r2SCAN predicts that a neutral C interstitial in Nb4Ta2C3N3 (P-3m1, #164) (48 atoms per supercell) has a largest host-atom relaxation distance of 1.105 Å.
r2SCAN predicts that a neutral Cd antisite on the Zn site (next to 4 Se) in Zn2Cd4Se5Te (P3m1, #156) (36 atoms per supercell) has a calculated widest band gap in the vicinity of the Fermi level of 0.346 eV and a calculated highest occupied to lowest unoccupied eigenvalue gap of 0.346 eV.
PET-OMat-S (machine-learned potential) predicts that Al5Pt2Ta (Fmmm, #69) has a cell volume per atom of 16 A^3/atom.
PBEsol gives a neutral Zr vacancy in Mg2ZrTiN4 (P2/m) (48-atom cell, from the pure elements) (remark: doubtful) a defect formation enthalpy ΔHf of 10.6 eV.
SCAN+rVV10 gives Hg on the Ga site in ordered Ga0.25Al0.75P0.25As0.75 (Pmm2, #25) (1 in every 4 substituted) a calculated widest band gap in the vicinity of the Fermi level of 1.474 eV and a calculated highest occupied to lowest unoccupied eigenvalue gap of 0.000 eV.
r2SCAN predicts that AgRaNaAs2 (F222, #22) has a mean density of states in a window of roughly ±0.4 eV centred on EF of 0.159 states/eV per atom, an arithmetic mean of the Voigt and Reuss shear moduli of 26.48 GPa, an isotropic Young's modulus in the Voigt–Reuss–Hill (VRH) scheme of 66.39 GPa, a ν_VRH of 0.254, a vL (polycrystal) of 3.498 km s⁻¹ and a shear sound speed (polycrystalline) of 2.009 km s⁻¹.
r²SCAN+rVV10 predicts that Hg2SnCs2Te4 (C2/m, #12) has a harmonic average of the effective mass of holes over crystal directions of 0.768 m_0.
HSE06 gives Pb3SSeTe (C2/m, #12) an E_form of -0.5 eV/atom.
HSEsol gives vanadium on the Mo site (6-fold site) in ordered W0.5Mo4.5Ge3 (C2, #5) (1 in every 18 substituted) a mean density of states in a window of roughly ±0.4 eV centred on EF of 0.447 states/eV per atom.
GAM gives Pd7MgTe2 (Fmmm, #69) a mean density of states in a window of roughly ±0.4 eV centred on EF of 0.470 states/eV per atom.
HSE06 predicts that a slab cut parallel to the (110) plane of Al4Co5Fe (ca. 8 Å thick, outermost aluminum exchanged for tin) has a total magnetic moment per atom of 0.9 μ_B/atom.
r2SCAN predicts that AgCu4Al2 (I4/mmm) has a cell volume per atom of 13 A^3/atom.
r2SCAN predicts that Al2GaRhSc3Ge2 (Amm2, #38) has a unit-cell parameter a of 4.060 Å, a lattice constant b of 11.48 Å, a c-axis length of 6.670 Å, a mass per unit volume of 5.411 g cm⁻³, a mean nearest-neighbor separation of 2.635 Å and a mean interatomic distance between germanium and its 9 nearest neighbouring atoms of 2.766 Å.
PBEsol predicts that GaIn2Co4Ru (I4mm, #107) has a calculated band gap of 0.0 eV.
PBEsol gives PtCaO3 (P6_322, #182) a bulk modulus of 106 GPa.
LDA predicts that the (101) face of Zn2AgY3 (P4/mmm, #123) (13.4 Å thick film) has a mean density of states in a window of roughly ±0.2 eV centred on EF of 1.005 states/eV per atom.